Fe$_6$Ga$_2$Al (C2/m, monoclinic), (100) surface, 3.9 Å film by SevenNet-l3i5 (machine-learned potential) (remark: doubtful: the cells may differ in a second way, such as a distortion that only some of them made, so their differences needn't come from the stated change) -> surface energy 1.8 J/m^2
Au3Cu (I4/mmm), (100) surface, 4.0 Å film by MACE-MPA-0 (machine-learned potential) -> surface energy 0.9 J/m^2
Fe5Co3 (I4/mmm), (100) surface, 4.0 Å film by PBEsol -> surface energy 2.7 J/m^2
CoNiCu$_2$ (R3m, rhombohedral), (11$\bar{2}$0) surface, 5.0 Å film by HISS (remark: doubtful: it includes the strain energy of another functional's geometry) -> surface energy 1.5 J/m^2
Ir$_2$Rh$_3$ (P2$_1$/m, monoclinic), (010) surface, 7.6 Å film by PBEsol -> surface energy 3.1 J/m^2
PbBrI (Pnma, orthorhombic), (001) surface, 10.6 Å film by PBEsol (remark: doubtful: the cell's symmetry or starting geometry may have kept it from a lower structure) -> surface energy 0.3 J/m^2
Co2Cu2Al (I4/mmm), (001) surface, 21.3 Å film by SevenNet-l3i5 (machine-learned potential) -> surface energy 1.1 J/m^2
ordered Cd$_{0.8}$Zn$_{0.2}$S$_{0.2}$Te$_{0.8}$ (R3m, rhombohedral), (11$\bar{2}$0) surface, 6.6 Å film by HSE06 -> surface energy 0.2 J/m^2
Mg4IrCu2 (R-3m), (0001) surface, 21.1 Å film by r²SCAN -> surface energy 0.9 J/m^2
Ta$_3$In (P4/mmm, tetragonal), (110) surface, 9.6 Å film by BLYP (remark: doubtful: it includes the strain energy of another functional's geometry) -> surface energy 1.4 J/m^2
Pb2CdSn2S5 (R-3m), (11-20) surface, 6.1 Å film by r²SCAN -> surface energy 0.4 J/m^2
NiCu$_2$Al (R3m, rhombohedral), (11$\bar{2}$0) surface, 3.9 Å film by PBEsol -> surface energy 1.9 J/m^2